Calculated properties

Task: estimate the ωB97M-V/C-PCM//B3LYP-D4 result for the Si(NH2)2(OH)-OSiH3 + HF2⁻ reaction in water (Si–O cleavage, silicon oxynitride cluster model) (with 3 extra explicit water molecules and 1 M etchant, via an associative route) (remark: this method missed its lab check).
Answer: G_rel of the reactant complex (RC) at 25 °C, with the infinitely separated reactants set to zero 31.3 kJ mol⁻¹, first transition-state free energy referenced to the reactants at infinite separation (silicon–fluorine bond formation, 25 °C) 53.1 kJ mol⁻¹, ΔG for forming the first intermediate, an adduct, from the separate reactants at 25 °C -19.5 kJ mol⁻¹, ΔG of TS2 vs. separated reactants (Si–O formation, 25 °C) 46.6 kJ mol⁻¹, relative free energy at 25 °C of the adduct formed as the second intermediate, with the sum of the isolated reactants set to zero 32.3 kJ mol⁻¹ and TS3 Gibbs energy vs. free reactants (2 H transfers, 25 °C) 38.1 kJ mol⁻¹

Task: estimate the ωB97M-V/C-PCM//B3LYP-D4 result for the aqueous cleavage of the Hf-O bond of Hf(OH)3-OTi(OH)3 (a cluster model of doped or mixed HfO2) by HF with H3O⁺ (3 additional explicit water molecules, 1 M preassociated etchant, incoming ligand binds to the metal first) (remark: this method missed its lab check; includes the metal's uptake of water; the metal may hold too few waters; forms with a further bridge, which can be much lower, were left out).
Answer: G_rel of the reactant complex (RC) at 25 °C, with the infinitely separated reactants set to zero -118.3 kJ mol⁻¹, first transition-state free energy referenced to the reactants at infinite separation (hafnium–fluorine bond formation, 25 °C) -70.9 kJ mol⁻¹, Gibbs free energy at 25 °C of intermediate Int1 (after the metal binds a new ligand other than water, before bond cleavage) referenced to the infinitely separated reactants -151.8 kJ mol⁻¹, relative free energy of the bond-intact second intermediate bearing a new non-aqua ligand on the metal (25 °C, sum of isolated reactants set to zero) -93.7 kJ mol⁻¹ and ΔG(separated reactants → product complex) at 25 °C -103.2 kJ mol⁻¹